First-principles data

1. thermal ALD of NiSi on Ni/Si-terminated NiSi(111) from Ni(Me-amd)2, then Si3H8, doses: 10 Pa for 2 s then 100 Pa for 10 s, with 5 s purges, Me-amd: N,N'-dimethylacetamidinate: a mean-field microkinetic model on optB88-vdW//rev-vdW-DF2 (worse than guessing on published processes) (remark: this model missed its lab check; growth from the precursor alone may be false; the precursor already loosens a ligand as it lands; the model has no sink for the precursor's carbon, so any that stays limits growth; saturation is unsure, as dense layers rebuild the surface; no growth of NiSi, with solid C favoured; that may be false, as this functional puts deposition too far uphill) net Ni growth per cycle (100 °C) 0.00 atoms/nm², net Si growth per cycle (100 °C) 0.00 atoms/nm²
2. Ni-terminated Ni$_2$Si(100) surface (δ phase, cell edges b < a < c) exposed in turn to Ni(CH$_2$CHCH$_2$)$_2$, Si$_2$Cl$_6$ and H$_2$ during thermal ALD of Ni$_2$Si, doses: 10 Pa for 2 s then 100 Pa for 10 s then 100 Pa for 10 s, with 5 s purges: a mean-field microkinetic model on optB88-vdW//rev-vdW-DF2 (worse than guessing on published processes) (remark: this model missed its lab check; growth from the precursor alone may be false; the precursor already loosens a ligand as it lands; the model has no sink for the precursor's carbon, so any that stays limits growth; unlimited, CVD-like growth from an endless supply of gas, off the film's composition, with solid C favoured) net Ni growth per cycle (300 °C) 1500 atoms/nm², net Si growth per cycle (300 °C) 2.2 atoms/nm², net Ni growth per cycle (400 °C) 170000 atoms/nm², net Si growth per cycle (400 °C) 2.4 atoms/nm²
3. thermal ALD of NiSi2 on Si-terminated NiSi2(111) from NiCp(NO), then SiH3CH3, doses: 10 Pa for 2 s then 100 Pa for 10 s, with 5 s purges: a mean-field microkinetic model on rev-vdW-DF2 (worse than guessing on published processes) (remark: this model missed its lab check; growth from the precursor alone may be false; the model has no sink for the precursor's carbon, so any that stays limits growth; saturation is unsure, as dense layers rebuild the surface; no growth of NiSi2, with solid Si3N4 favoured; that may be false, as this functional puts deposition too far uphill; not yet steady) net Ni growth per cycle (200 °C) 0.0086 atoms/nm², net Si growth per cycle (200 °C) 0.0089 atoms/nm²